Calculated properties

rev-vdW-DF2 gives SiHCl$_{3}$ at the Si-terminated (111) surface of CoSi$_{2}$ precovered by 1.3 iPr-amd per nm² (1.49 nm² cell, iPr-amd: N,N'-diisopropylacetamidinate) a d$_{max}$(Cl-Si) within the adsorbate of 2.05 Å and an internal Si-H bond length of the adsorbate of 1.48 Å.
rev-vdW-DF2 predicts that SiHCl3 adsorbed on Si-terminated MnP-type RhSi(011) (axes b < a < c) precovered with 12.6 Si per nm² (1.58 nm² cell) (remark: the search may have missed a lower arrangement of the layer) has a d$_{max}$(Cl-Si) within the adsorbate of 2.05 Å and an internal Si-H bond length of the adsorbate of 1.48 Å.